Computed values

r²SCAN-D4/SMD//B3LYP-D4 predicts that hydrolysis of the Ga–O bond in the Ga₂O₃ cluster model GaCl₂(H₂O)-OGa(OH)₂(H₂O) by H2O in aqueous solution (+3 explicit H2O, pure H2O, hydrolysis) (remark: this method missed its lab check; the metal has fewer neighbors than in many solids, so may react far more easily than its film; the metal may hold too few waters; ωB97M-V's barriers on metals are below measured ones; forms with a further bridge, which can be much lower, were left out) has a Gibbs energy barrier at 25 °C (largest rise from the reactants or any minimum reached first) of 30.3 kJ/mol and a log10 of the Eyring rate per bond in s⁻¹ (25 °C, in pure water) of 7.5. RPBE//r²SCAN+rVV10 predicts that the reaction Zr(acac)2* + 2 F* → Zr vacancy + ZrF2(acac)2(g) at a top Zr atom (originally bonded to 6 F; already out on the surface, 6.4 Å from its lattice site) on fluorinated monoclinic ZrO₂(-111) surface at a F coverage of 18.0 nm⁻² (reconstructed surface, 1.33 nm² cell) (remark: not checked against measurements; the last uptake includes an O atom's return to its site; the surface has many rebuilt forms, and lower ones may exist; the surface is metastable, as it has a lower form) has a desorption energy of the etch product of 0.49 eV. optB88-vdW//rev-vdW-DF2 predicts that NH₂ adsorbed on C₆H₆-precovered Mo(321) with 1.2 C₆H₆ per nm² (supercell area of 1.67 nm²) (remark: the same calculation in rev-vdW-DF2 missed its lab check on clean surfaces; the clean surface's cell may differ in width) has a change in adsorption energy from the clean surface (positive if weaker) of 0.02 eV. PBEsol on HSE06 geometries gives a Lu-on-Hf substitution (Lu_Hf) in ferroelectric orthorhombic hafnia (charge 0, spin 1/2, about C1 symmetry, nucleus: Hf with 7 O at 2.05 to 2.20 Å, 3.17 Å from the atom with the most spin) (remark: a lower, rearranged state exists; the defect's images may have set the spin's place; the electron may be partly the host's own) a net spin on the atom (in its Voronoi cell) of -0.004 electrons. rev-vdW-DF2//r²SCAN+rVV10 gives the reaction BH3 → BH2* + H* (dissociative adsorption) on bare cubic TaN(100), distorted (1.54 nm² supercell) (remark: r2SCAN+rVV10 missed its lab check on barriers; a structure isn't fully relaxed; its electronic state is in doubt; the ideal slab's distortion is peculiar to this cell) a reverse barrier of 0.00 eV. r2SCAN gives a Zn atom (bonded to 4 O at 1.91 to 2.09 Å) (the lower in coupling of 2 such) in amorphous Ga-Zn oxide (Ga:Zn = 2:1) (defect-free, quenched sample 3) (remark: such values missed their lab check; a learned potential made the glass) a quadrupole coupling C_Q of ⁶⁷Zn of -24.7 MHz and a field-gradient asymmetry η of 0.69. G0W0@ωB97X-D3(BJ)//ωB97X-D3(BJ) gives gaseous Ga(NEtMe)2 (name: bis(ethylmethylamido)gallium) (remark: not checked against measurements) a binding energy of occupied level 7 (counted from the highest, with levels of like energy grouped) of 12.2 eV, a binding energy of occupied level 8 (counted from the highest, with levels of like energy grouped) of 12.4 eV, a binding energy of occupied level 9 (counted from the highest, with levels of like energy grouped) of 12.6 eV, a binding energy of occupied level 10 (counted from the highest, with levels of like energy grouped) of 12.8 eV, a binding energy of occupied level 11 (counted from the highest, with levels of like energy grouped) of 13.4 eV and a binding energy of occupied level 12 (counted from the highest, with levels of like energy grouped) of 13.7 eV. r2SCAN predicts that amorphous Cu₅₀Ta₅₀ with one added Ga atom (geometry-optimized from the largest cavities, site average) (remark: a learned potential made the glass) has a Bader charge of Ga (at rest) of -0.25 e, a Bader volume of Ga (at rest) of 14.2 Å³, a magnetic moment of Ga (at rest) of 0 μB and a distance from Ga to its nearest atom (at rest) of 2.34 Å.